- N5 Y1 Zr4 [I4/m, no. 87]: DFT (r2SCAN) phonon-limited resistivity at 300 K along the best direction in r2SCAN, with any correction for spin-orbit coupling 17.55 μΩ cm
- Sc4As3S [Cmmm]: DFT (r2SCAN) phonon-limited resistivity at 300 K along the best direction in r2SCAN, with any correction for spin-orbit coupling 16.15 μΩ cm
- Pd3Ag4 [R-3m], spin-orbit: if heavy: DFT (r2SCAN) phonon-limited resistivity at 300 K along the best direction in r2SCAN, with any correction for spin-orbit coupling 3.02 μΩ cm, ratio of the highest to the lowest resistivity by direction in r2SCAN, with any correction for spin-orbit coupling 1.04, phonon-limited resistivity at 77 K by Ziman's formula in r2SCAN, with any correction for spin-orbit coupling 0.54 μΩ cm, rise of the phonon-limited resistivity with temperature at 300 K in r2SCAN, with any correction for spin-orbit coupling 0.353 % per K, Drude lifetime of the electrons at 300 K in r2SCAN, with any correction for spin-orbit coupling 40.5 fs, plasma energy in r2SCAN 6.25 eV
- Ba1 Cu1 [P63/mmc, no. 194]: DFT (r2SCAN) phonon-limited resistivity at 300 K along the best direction in r2SCAN, with any correction for spin-orbit coupling 31.48 μΩ cm